HSE06+D3 run on SbN2F5 (Immm), As substituting for N, 1 in 8 finished: lattice constant a = 4.048 Å, lattice constant b = 8.094 Å, lattice constant c = 8.968 Å, mean distance from the doped site to its nearest neighbour = 1.598 Å, change in volume per atom = 4.999 %
DFT-HSE06 run on monoclinic K4TlInCl6 (potassium thallium indium chloride) (C2/m, #12) finished: calculated band gap = 4.27 eV
DFT-r2SCAN run on tetragonal intermetallic Y8Al (I4/mmm, #139) finished: density of states within about 0.2 eV of the Fermi level = 1.633 states/eV per atom
DFT-PBEsol run on monoclinic BaSrRhO3 (barium strontium rhodium oxide) (C2/m, #12), (100) surface plane, 13.0 Å thin film finished: work function = 2.21 eV
DFT-r2SCAN run on tetragonal intermetallic Ru4Rh5 (I4/mmm, #139), Ni_{Rh} defect (next to 8 Rh and 4 Ru), substituted fraction x = 1/15 finished: lattice constant a = 8.032 Å, lattice constant c = 3.779 Å, mean distance from the doped site to its 12 nearest neighbours = 2.696 Å, change in volume per atom = -0.644 %
DFT-PBEsol run on rhombohedral intermetallic MgSc4PdCu2 (R-3m, #166), Ni_{Pd} defect, substituted fraction x = 1/4 finished: substitution energy = 0.77 eV
SCAN+rVV10 run on trigonal BaRhBiO6 (barium rhodium bismuth oxide) (P312, #149), neutral Ba_{i} defect, periodic cell with 27 atoms finished: net spin moment of the cell = 4 μB, largest spin moment on one atom = 0.747 μB
PET-MAD-S 1.6 (machine-learned potential) run on tetragonal intermetallic PdAu8 (I4/mmm, #139) finished: shear modulus (Hill average) = 24.74 GPa, Young's modulus (Hill average) = 69.48 GPa, elastic constant C11 = 157.6 GPa, elastic constant C12 = 96.00 GPa, elastic constant C13 = 109.4 GPa, elastic constant C33 = 144.1 GPa